Computed values

zinc-blende InP (F-43m) (-0.5% biaxial strain in the (001) plane) was studied in DFT-PBEsol, where its computed band gap equals 0.56 eV. Experiment gives unstrained InP (sphalerite, F-43m) a band gap of 1.35 eV (at Γ). Within DFT-PBEsol, perovskite NiCaH3 is found to have a computed band gap of 0.00 eV. Within DFT-HSE06, orthorhombic FeSe2 is found to have a computed band gap of 1.42 eV. Experimentally, FeSe2 (Pnnm) has a band gap of 0.9 eV. Within DFT-HSE06, Hg4SeS3 (P-43m, No. 215) is found to have a computed band gap of 0.26 eV. PtK2Br4 (P4/mmm, No. 123) (-1% biaxial strain in the (001) plane) was studied in DFT (LDA), where its computed band gap equals 1.25 eV. tetragonal BaO2 was studied in DFT-PBEsol, where its computed band gap equals 2.09 eV. Within revPBE, Cu3Au-type SnPt3 (at 8 GPa) is found to have a computed band gap of 0.00 eV. InAlSb2 (P-4m2) (-2.25% biaxial strain in the (001) plane) was studied in DFT-HSE06, where its computed band gap equals 1.30 eV.